Computed values

HSE06 ΔSCF on r²SCAN+rVV10 geometries run on bare AlN(10-10) surface, B atom (in B2H6; bonded to 4 H, and to Al of the surface) of reacted B2H6 (rearranged), adsorbed at a surface density of 1.08 × 10¹⁴ per cm² (remark: not checked against measurements; other products may be lower) finished: B 1s binding energy shift relative to B bonded to 4 H and B in gas-phase B2H6 = -2.45 eV
PBEsol ΔSCF on r²SCAN+rVV10 geometries run on clean Cu(100), B atom (bonded to 3 Cl, and to 2 Cu of the surface) of intact adsorbed BCl3, adsorbed at a surface density of 0.99 × 10¹⁴ per cm² (remark: not checked against measurements) finished: shift in B 1s core ionisation energy (binding energy plus adsorbate-free surface work function) relative to boron attached to 3 Cl in BCl3 gas = -3.77 eV
PBEsol ΔSCF on r²SCAN+rVV10 geometries run on bare β-Si3N4(0001), B atom (bonded to 4 H and B; 2.9 Å above the adsorbate-free surface's top heavy atom) of intact adsorbed B2H6, coverage 0.67 per nm² (remark: not checked against measurements; the surface is metastable, as it has a lower form; at best metastable, as a reacted form is lower) finished: B 1s binding energy shift relative to B bonded to 4 H and B in gas-phase B2H6 = -0.86 eV
r²SCAN ΔSCF run on gallium arsenide, defect pair of As-site Te and Ga-site B (Te_{As}–B_{Ga}), charge +1, atom: B with 3 As at 2.15 Å and 1 Te at 2.39 Å, part of the defect (remark: such values missed their lab check, which had only other elements; one k-point can split like atoms by about 0.3 eV; less sure, as charge may have moved towards the hole) finished: B 1s BE shift referenced to the boron-on-gallium defect with charge 0 = 0.45 eV, final-state contribution to the B 1s core-level shift relative to B on the Ga site in charge state 0 = -0.01 eV